Calculated properties

With the study of adsorption in HSE06 (starting from r2SCAN+rVV10's structures), we obtain for a (100) slab of monoclinic NiP$_{2}$ (space group C2/c, monoclinic) (slab: large) an adsorption energy of CO by HSE06 of -0.33 eV.
With r2SCAN+rVV10, we obtain for Al$_{2}$CV$_{2}$Zn (space group P6$_{3}$/mmc, hexagonal) an energy of formation of -0.34 eV per atom.
With r2SCAN+U, we obtain for trigonal CuCo2O4H (space group P321) (non-spin-polarized) a density of 5.84 g/cm³.
Calculations on Ge$_{2}$O$_{7}$Tb$_{2}$ (space group Fd$\bar{3}$m, cubic) with an optimally tuned hybrid (remark: 4f levels left out) yield a calculated band gap of 5.82 eV.